Simulation summary

| compound | space group | functional | result |
|---|---|---|---|
| KCrPO4 | Pmn21 | a learned potential, harmonic, on a structure that the potential relaxed and DFT didn't | frequency of the softest zone-centre optic mode with a machine-learning interatomic potential (negative when imaginary) 82 1/cm; highest Γ-point phonon frequency without LO-TO splitting (machine-learning potential) 1168 1/cm; minimum phonon frequency over cell-doubling q-points with a machine-learned interatomic potential (negative values denote imaginary frequencies) 32 1/cm; MLIP minimum phonon frequency ω_min (negative if imaginary, otherwise 0) 0 1/cm; upper limit of the phonon spectrum predicted by an ML potential 1184 1/cm; average phonon frequency from a machine-learning interatomic potential 435 1/cm |
| Cs2FeF5 | No. 123 | a learned potential, harmonic, on a structure that the potential relaxed and DFT didn't | frequency of the softest zone-centre optic mode with a machine-learning interatomic potential (negative when imaginary) 54 1/cm; highest Γ-point phonon frequency without LO-TO splitting (machine-learning potential) 505 1/cm; minimum phonon frequency over cell-doubling q-points with a machine-learned interatomic potential (negative values denote imaginary frequencies) 12 1/cm; MLIP minimum phonon frequency ω_min (negative if imaginary, otherwise 0) 0 1/cm; upper limit of the phonon spectrum predicted by an ML potential 556 1/cm; average phonon frequency from a machine-learning interatomic potential 217 1/cm |
| MgAgSb | Cmcm | PET-MAD, harmonic (on a structure that the potential relaxed and DFT didn't) | frequency of the softest zone-centre optic mode with a machine-learning interatomic potential (negative when imaginary) 26 1/cm; highest Γ-point phonon frequency without LO-TO splitting (machine-learning potential) 235 1/cm; minimum phonon frequency over cell-doubling q-points with a machine-learned interatomic potential (negative values denote imaginary frequencies) 13 1/cm; MLIP minimum phonon frequency ω_min (negative if imaginary, otherwise 0) 0 1/cm; upper limit of the phonon spectrum predicted by an ML potential 236 1/cm; average phonon frequency from a machine-learning interatomic potential 115 1/cm |
| KEuMn2O6 | No. 123 | PET-OMat, harmonic (on a structure that the potential relaxed and DFT didn't) | frequency of the softest zone-centre optic mode with a machine-learning interatomic potential (negative when imaginary) 94 1/cm; highest Γ-point phonon frequency without LO-TO splitting (machine-learning potential) 559 1/cm; minimum phonon frequency over cell-doubling q-points with a machine-learned interatomic potential (negative values denote imaginary frequencies) -52 1/cm; MLIP minimum phonon frequency ω_min (negative if imaginary, otherwise 0) -52 1/cm; upper limit of the phonon spectrum predicted by an ML potential 597 1/cm |